Calculated properties

Calculations on the (0001) face of hcp Ru [P63/mmc, no. 194] (10.7 Å thick film) with PBE yield a mean nearest-neighbour distance of 2.610 angstrom, a distance between the top and bottom atomic planes of the slab of 8.446 angstrom and a minimum interatomic distance of 2.596 angstrom.

With PBE, we obtain for the (100) face of monoclinic Ge3 Pb1 Si2 Sn6 [C2, no. 5] (19.9 Å thick film) a mean nearest-neighbour distance of 2.680 angstrom, a distance between the top and bottom atomic planes of the slab of 18.46 angstrom and a minimum interatomic distance of 2.629 angstrom.